First-principles data

Q: What does optB88-vdW give for monoclinic SnPt2STe4Se [Cm] (remark: doubtful: it includes the strain energy of another functional's geometry)?
A: The formation energy referenced to the Cm phases of SnPt2SSe5 and SnPt2STe5 is -1.813 meV per atom.